First-principles data

When Rb3Y2(AsO4)3 (space group C2/c) is calculated with DFT-r2SCAN, the optical dielectric constant calculated with r2SCAN is 2.79. When NbAuSn2 (space group P-3) is calculated with DFT-r2SCAN, the magnetic moment per atom is 0.00 Bohr magnetons per atom. When AuMoN (space group P-31m) is calculated with DFT-r2SCAN, the ρ is 13.08 g/cm^3, the energy above the convex hull of competing phases is 107 meV per atom, the atomisation energy per atom is 4.87 eV per atom and the electronic DOS g(EF) is 0.25 per eV per atom. When In2Te3 (space group P2/m) is calculated with r2SCAN+rVV10, the ρ is 5.64 g/cm^3, the atomisation energy per atom is 2.96 eV per atom and the electronic DOS g(EF) is 0.118 per eV per atom. Measurements on In2Te3 (F-43m) find a cohesive energy of 2.72 eV per atom (heats of formation). Measurements on In2Te3 (sphalerite, F-43m) find a density of 5.8 g/cm³ (high-temperature form). When YBiCoO6 (space group P4/nmm) is calculated with r2SCAN+U+rVV10, the cell volume per atom is 11.4 Å³ per atom. We ran DFT-r2SCAN on the (210) surface of FrK2As (space group Fm-3m) (remark: perhaps lowered by a distortion) and found that its γ_surf is 0.24 J/m². We ran DFT-r2SCAN on PtSc2O5 (space group C2/c) (spin-paired calculation) and found that its cell volume per atom is 11.7 Å³ per atom. We ran r2SCAN+rVV10 on Ru3As2 (space group P2/m) and found that its ρ is 9.90 g/cm^3, its energy above the convex hull of competing phases is 85 meV per atom, its atomisation energy per atom is 5.44 eV per atom and its electronic DOS g(EF) is 0.41 per eV per atom. When ScFe (space group I4/mcm) (double counting: fixed, bands: pbesol, kelvin: 600) is calculated with PBEsol+DMFT at 600 K with a fixed double counting, paramagnetic, the charge gap of the paramagnetic DMFT solution is 0.0 eV, the m*/m_band (DMFT) is 2.00, the γ_DMFT per f.u. is 14.4 mJ/(mol K²), the maximum persistent local magnetic moment along one axis in the paramagnetic state (DMFT) is 1.56 μB and the largest equal-time local moment along one axis in DMFT is 2.26 μB. We ran revTPSS on Mn6GaGe (space group P4/mmm) and found that its largest site-resolved magnetic moment is 2.84 μB, its Js is 0.32 T, its absolute value of the spin polarization at EF is 64 % and its energy of the lowest non-ferromagnetic order relative to the ferromagnetic state is -86 meV per magnetic atom. We ran DFT-r2SCAN on BaRuO4 (space group P2_1/c) and found that its elastic shear modulus is 18 GPa and its Young's modulus of elasticity is 49 GPa. When WCu3 (space group P2_1) is calculated with DFT-r2SCAN, the ρ is 12.19 g/cm^3, the energy above the convex hull of competing phases is 65 meV per atom, the atomisation energy per atom is 4.85 eV per atom and the electronic DOS g(EF) is 0.33 per eV per atom. When MgGaAt5 (space group C2/m) is calculated with r2SCAN+rVV10, the calculated direct band gap is 1.05 eV. When the (211) surface of MnZn2 (space group Fd-3m) is calculated with DFT-r2SCAN, the E_vac − EF is 4.26 eV. We ran DFT-r2SCAN on Au3VO4 (space group P-3m1) and found that its calculated electronic band gap is 0.65 eV. When HfPdSi (space group Pnma) is calculated with DFT-r2SCAN, the ρ is 10.81 g/cm^3, the energy above the convex hull of competing phases is -82 meV per atom, the atomisation energy per atom is 6.02 eV per atom and the electronic DOS g(EF) is 0.06 per eV per atom.